First-principles data

* Sc4AgCu2Zn (R-3m): r²SCAN+SOC volume 18 Å³/atom